DFT results

Within PBEsol on HSE06 geometries, the C_B-O_N complex in zincblende boron nitride (charge -1, spin 1/2, about Cs symmetry, nucleus: B with 4 N at 1.52 to 1.59 Å, 2.11 Å from the atom with the most spin, mean of 2 alike) is found to have an isotropic ¹¹B hyperfine coupling a of 10.7 MHz, an axial ¹¹B hyperfine coupling b (A∥ = a + 2b) of 1.01 MHz, a quadrupole coupling eQVzz/h of ¹¹B of 0.33 MHz and a net spin on the atom (in its Voronoi cell) of 0.016 electrons.